Simulation summary

| crystal | system | theory | remark | result |
|---|---|---|---|---|
| an O vacancy near the interface of amorphous ZrO2 on amorphous SiO2 | 0.6 Å into the amorphous ZrO2 from interface 2, at a site bonded to 1 Si + 2 Zr | TASK | one site in one model; a nearby site is lower; a lower state of another sort isn't counted; includes a wider rearrangement of the stack; not converged with the cell's size; the same calculation in HSE06 missed its lab check | effective electron correlation energy, U_eff, of the defect in charge state 0 2.09 eV |
| interstitial C near the a-Al2O3/a-InGaZn4O7 interface | 3.5 Å into the amorphous InGaZn4O7 from interface 2, bonded to 3 O at charge +4, bonded to 1 In + 2 O at charge +2 | r2SCAN | one site in one model; includes a wider rearrangement of the stack; not converged with the cell's size; the same calculation in HSE06 missed its lab check | effective electron correlation energy, U_eff, of the defect in charge state +3 -2.24 eV |
| interstitial O near the a-HfO2/a-InGa3Zn2O8 interface | 1.1 Å deep in a-InGa3Zn2O8 from interface 1, 1 Hf + 1 O bonded in charge state +2, 1 Ga + 1 Hf + 1 In bonded in charge state -2 | HISS | one site in one model; includes a wider rearrangement of the stack; not converged with the cell's size; the same calculation in HSE06 missed its lab check | effective electron correlation energy, U_eff, of the defect in charge state 0 1.11 eV; effective electron correlation energy, U_eff, of the defect in charge state -1 -1.20 eV |
| self-trapped holes (a peroxide at charge +2) in amorphous In-Ga-Zn oxide (In:Ga:Zn = 2:3:1) | on atoms within a few Å of an O site at the top of the valence band, originally bonded to Ga at 1.86 Å, Zn at 1.88 Å, In at 2.06 Å | DD-PBE0 | a learned potential made the glass; not checked against measurements, and a related check on crystals missed; a single hole may be bound too weakly; one site in one model; a lower form of another sort isn't counted | defect correlation energy U_eff -0.91 eV |
| Ge vacancy near the SiO2/strained Si0.5Ge0.5(001) interface (in-plane lattice parameter of Si) | 9.1 Å into Si0.5Ge0.5 from interface no. 2, site having 2 Ge and 2 Si atoms as bonding partners | r2SCAN | one site in one model; not converged with the cell's size; the same calculation in HSE06 missed its lab check | effective electron correlation energy, U_eff, of the defect in charge state 0 0.38 eV |
| interstitial O near the a-HfO2/a-Al2O3 interface | inside the amorphous Al2O3 film, 1.7 Å off interface 1, +2 state bonded to 2 aluminum and 1 hafnium, -2 state bonded to 3 aluminum | r2SCAN | one site in one model; includes a wider rearrangement of the stack; its depth differs with its charge; the same calculation in HSE06 missed its lab check | effective electron correlation energy, U_eff, of the defect in charge state -1 -0.39 eV |
| near-interface H interstitial in Si3N4/Si(111) | 2.4 Å into Si from interface 2, 1 Si bonds at q = +1, 1 Si bonds at q = -1 | TASK | one site in one model; the same calculation in HSE06 missed its lab check | effective electron correlation energy, U_eff, of the defect in charge state 0 -0.52 eV |
| interstitial O near the a-Al2O3/a-In3GaZn2O8 interface | 2.4 Å from interface 1 inside amorphous In3GaZn2O8, coordinated by 2 Ga + 1 O in the +2 charge state and by 2 Ga + 1 Zn in the -2 state | HISS | one site in one model; the defect moves or rebonds away from this site; its depth differs with its charge; the same calculation in HSE06 missed its lab check | effective electron correlation energy, U_eff, of the defect in charge state 0 1.41 eV |
| interstitial C defect in the near-interface region of a SiO2/4H-SiC(11-20) stack | 1.3 Å into the amorphous SiO2 from interface 2, bonded to 1 C + 1 H + 1 O + 1 Si at charge +2, bonded to 1 O + 2 Si at charge -2 | HSE06 | one site in one model; includes a wider rearrangement of the stack; the defect moves or rebonds away from this site; this method missed its lab check | effective electron correlation energy, U_eff, of the defect in charge state 0 4.17 eV; effective electron correlation energy, U_eff, of the defect in charge state -1 -0.64 eV |
| As substituting for Ga near the pseudomorphic In0.5Ga0.5As/InP(001) interface | 2.3-Å depth into In0.5Ga0.5As relative to interface 1, bonded to 4 As atoms | r2SCAN | one site in one model; the same calculation in HSE06 missed its lab check | effective electron correlation energy, U_eff, of the defect in charge state +1 0.31 eV; effective electron correlation energy, U_eff, of the defect in charge state 0 0.90 eV |
| a Ga vacancy near the interface of SiO2 on the polar faces of GaN | 5.9 Å into the GaN from interface 1, the Ga face, (0001), of GaN against SiO2, at a site bonded to 4 N | r2SCAN | one site in one model; the defect moves or rebonds away from this site; not converged with the cell's size; an unsure charge correction; a broken-symmetry spin state; the same calculation in HSE06 missed its lab check | effective electron correlation energy, U_eff, of the defect in charge state +2 -0.25 eV |
| interstitial N near the interface of SiO2 on Si(001) (model 2) | 1.3 Å into the Si from interface 1, bonded to 3 Si at charge +1, bonded to 3 Si at charge -1 | TASK | one site in one model; includes a wider rearrangement of the stack; the defect moves or rebonds away from this site; the same calculation in HSE06 missed its lab check | effective electron correlation energy, U_eff, of the defect in charge state 0 -0.02 eV |
| an As vacancy near the interface of pseudomorphic In0.5Al0.5As on In0.5Ga0.5As(001) | 3.7 Å into the In0.5Ga0.5As from interface 1, at a site bonded to 2 Ga + 2 In | HISS | one site in one model; the same calculation in HSE06 missed its lab check | effective electron correlation energy, U_eff, of the defect in charge state +2 -0.57 eV; effective electron correlation energy, U_eff, of the defect in charge state +1 1.40 eV |
| interstitial H near the interface of ZrO2/SiO2 on Si(001) | 1.4 Å into the amorphous ZrO2 from interface 3, the second interface of SiO2 with ZrO2, bonded to 1 O at charge +1, bonded to 2 Zr at charge -1 | HSE06 | one site in one model; the H stays a proton, with its electrons on the stack's own atoms; not converged with the cell's size; this method missed its lab check | effective electron correlation energy, U_eff, of the defect in charge state 0 -1.69 eV |
| N_O defect near the interface between amorphous Al2O3 and the amorphous InGaZnO4 beneath it | interface 2, depth 0.6 Å into a-InGaZnO4, CN(Al) = 1, CN(Ga) = 1, CN(In) = 1 | HISS | one site in one model; includes a wider rearrangement of the stack; not converged with the cell's size; an unsure charge correction; the same calculation in HSE06 missed its lab check | effective electron correlation energy, U_eff, of the defect in charge state +2 -0.66 eV; effective electron correlation energy, U_eff, of the defect in charge state +1 1.15 eV |
| V_Ga near the SiO2/Al0.25Ga0.75N interface on the polar faces of Al0.25Ga0.75N | 5.8 Å into the Al0.25Ga0.75N from interface 1, the metal face, (0001), of Al0.25Ga0.75N against SiO2, site bonded to 4 N | TASK | one site in one model; not converged with the cell's size; an unsure charge correction; the same calculation in HSE06 missed its lab check | effective electron correlation energy, U_eff, of the defect in charge state -1 0.47 eV; effective electron correlation energy, U_eff, of the defect in charge state -2 0.35 eV |
| As_Ga near the Al2O3/cation-terminated In0.5Ga0.5As(001) interface | 9.3 Å into the In0.5Ga0.5As from interface 2, the lower cation-terminated (001) face of In0.5Ga0.5As against Al2O3, at a site bonded to 4 As | HSE06 | one site in one model; this method missed its lab check | effective electron correlation energy, U_eff, of the defect in charge state +1 0.31 eV |
| Ge_Hf defect near the interface between amorphous HfO2 and the amorphous SiO2 beneath it | a-HfO2 side, 0.1 Å from interface 2, site with 7 O nearest neighbors | HISS | one site in one model; includes a wider rearrangement of the stack; involves a charge at which the stack's own anions bond to each other; not converged with the cell's size; the same calculation in HSE06 missed its lab check | effective electron correlation energy, U_eff, of the defect in charge state +1 -2.04 eV |
| interstitial O near the interface of amorphous HfO2 on amorphous InGaZn4O7 | 1.0 Å into the amorphous InGaZn4O7 from interface 2, bonded to 2 O at charge +2, bonded to 2 Hf + 1 Zn at charge -2 | r2SCAN | one site in one model; the defect moves or rebonds away from this site; not converged with the cell's size; its depth differs with its charge; the same calculation in HSE06 missed its lab check | effective electron correlation energy, U_eff, of the defect in charge state 0 1.48 eV |
| O interstitial in amorphous In-Ga-Zn-O (In:Ga:Zn = 3:2:1) | site hosting a peroxide (O–O) dimer at q = 0, O neighbours In at 2.28, 2.43, 2.49 Å and O neighbours In at 2.14, 2.20, 2.43 Å | HSE06 (relaxed in HSE06) | a learned potential made the glass; not checked against measurements, and a related check on crystals missed; one site in one model; a lower form of another sort isn't counted | defect correlation energy U_eff -0.66 eV |
| Si vacancy near the interface of nitrided SiO2 on Si0.75Ge0.25(110) strained to Si | 8.5 Å into Si0.75Ge0.25 from interface no. 1, site having 3 Ge and 1 Si atoms as bonding partners | r2SCAN | one site in one model; the same calculation in HSE06 missed its lab check | effective electron correlation energy, U_eff, of the defect in charge state +1 0.17 eV; effective electron correlation energy, U_eff, of the defect in charge state 0 0.50 eV; effective electron correlation energy, U_eff, of the defect in charge state -1 0.29 eV; effective electron correlation energy, U_eff, of the defect in charge state -2 0.31 eV; effective electron correlation energy, U_eff, of the defect in charge state -3 0.26 eV |
| interstitial Ga near the a-Al2O3/a-InGa3Zn2O8 interface | d = 1.8 Å into a-InGa3Zn2O8 (interface 1), coordination 4 O for charge +3 and 3 O + 1 Zn for charge +1 | TASK | one site in one model; includes a wider rearrangement of the stack; not converged with the cell's size; an unsure charge correction; its depth differs with its charge; the same calculation in HSE06 missed its lab check | effective electron correlation energy, U_eff, of the defect in charge state +2 -0.90 eV |
| V_O defect in the vicinity of the interface between a-Al2O3 and the (11-20) surface of ZnO | 0.5 Å into ZnO from interface no. 1, site having 1 Al and 3 Zn atoms as bonding partners | TASK | one site in one model; the same calculation in HSE06 missed its lab check | effective electron correlation energy, U_eff, of the defect in charge state +1 -0.51 eV |
| As-vacancy defect near the interface of pseudomorphically strained In0.5Ga0.5P on GaAs(001) | 7.7-Å depth into GaAs relative to interface 1, bonded to 4 Ga atoms | TASK | one site in one model; the same calculation in HSE06 missed its lab check | effective electron correlation energy, U_eff, of the defect in charge state +2 -0.36 eV; effective electron correlation energy, U_eff, of the defect in charge state +1 1.09 eV; effective electron correlation energy, U_eff, of the defect in charge state 0 -0.09 eV |
| interstitial O near the interface of amorphous SiO2 on amorphous InGaZnO4 (model 2) | 6.3 Å into the amorphous InGaZnO4 from interface 2, bonded to 1 Ga + 1 In + 1 Zn at charge +2, bonded to 1 Ga + 1 In + 1 Zn at charge -2 | r2SCAN | one site in one model; the defect moves or rebonds away from this site; not converged with the cell's size; its depth differs with its charge; the same calculation in HSE06 missed its lab check | effective electron correlation energy, U_eff, of the defect in charge state -1 -0.15 eV |
| Si monovacancy near the interface between HfO2 and Si(001) | on the Si side, 1.7 Å from interface 1 (HfO2 on the top (001) face of Si), site with 4 Si nearest neighbors | TASK | one site in one model; the defect moves or rebonds away from this site; includes a wider rearrangement of the stack; not converged with the cell's size; the same calculation in HSE06 missed its lab check | effective electron correlation energy, U_eff, of the defect in charge state +1 0.52 eV; effective electron correlation energy, U_eff, of the defect in charge state 0 1.27 eV |
| an O vacancy near the interface of amorphous Al2O3 on β-Ga2O3(-201) | 1.4 Å into the amorphous Al2O3 from interface 1, at a site bonded to 3 Al | HISS | one site in one model; a lower structure may be missing; the same calculation in HSE06 missed its lab check | effective electron correlation energy, U_eff, of the defect in charge state +1 -0.58 eV |
| interstitial H near the interface of HfO2/SiO2 on Si(110) | 0.6 Å into the Si from interface 1, the upper (110) face of Si against SiO2, bonded to 1 Si at charge +1, bonded to 1 Si at charge -1 | r2SCAN | one site in one model; its depth differs with its charge; the same calculation in HSE06 missed its lab check | effective electron correlation energy, U_eff, of the defect in charge state 0 -0.54 eV |
| interstitial H near the interfaces of the Hf0.5Zr0.5O2/SiO2/Si(001) structure | 0.7 Å into amorphous SiO2 from interface 2, the first SiO2/Hf0.5Zr0.5O2 interface, bonded to 1 O at charge +1 and to 1 Hf at charge -1 | HISS | one site in one model; the H stays a proton, with its electrons on the stack's own atoms; its depth differs with its charge; the same calculation in HSE06 missed its lab check | effective electron correlation energy, U_eff, of the defect in charge state 0 -4.19 eV |
| interstitial nitrogen near the interface of SiO2 on Si3N4 | 3.1 Å from interface 1 on the a-Si3N4 side, q = +1: 1 N + 2 Si neighbours, q = -3: 3 Si neighbours | HSE06 | one site in one model; this method missed its lab check | effective electron correlation energy, U_eff, of the defect in charge state 0 0.71 eV; effective electron correlation energy, U_eff, of the defect in charge state -1 1.80 eV; effective electron correlation energy, U_eff, of the defect in charge state -2 -0.27 eV |
| interstitial O near the interface of amorphous Al2O3 on amorphous SiO2 | 5.5 Å into the amorphous SiO2 from interface 1, bonded to 2 Si at charge +1, bonded to 2 Si at charge -2 | HSE06 | one site in one model; includes a wider rearrangement of the stack; the defect moves or rebonds away from this site; not converged with the cell's size; its depth differs with its charge; this method missed its lab check | effective electron correlation energy, U_eff, of the defect in charge state 0 1.79 eV; effective electron correlation energy, U_eff, of the defect in charge state -1 -1.56 eV |
| Ga vacancy near the interface between HfO2 and GaN(0001) | 4.2 Å inside GaN from its N-polar (000-1) interface with HfO2 (interface 2), bonded to 4 N | HISS | one site in one model; the defect moves or rebonds away from this site; includes a wider rearrangement of the stack; not converged with the cell's size; the same calculation in HSE06 missed its lab check | effective electron correlation energy, U_eff, of the defect in charge state +3 0.99 eV |